{"compound": "F-terminated m-ZrO2(-111) (18.0 F nm⁻²)", "system": "reaction Zr* + 4 F* + 2 NH3(g) → Zr vacancy + ZrF4(NH3)2(g) at a top Zr atom (originally bonded to 6 F; already out on the surface, 6.4 Å from its lattice site), rebuilt surface structure, A_cell = 1.33 nm²", "method": "rev-vdW-DF2//r2SCAN+rVV10", "remark": "not checked against measurements; the last uptake includes an O atom's return to its site; the surface has many rebuilt forms, and lower ones may exist; the surface is metastable, as it has a lower form", "overall reaction energy, normalised to the number of atoms removed [eV]": 0.33}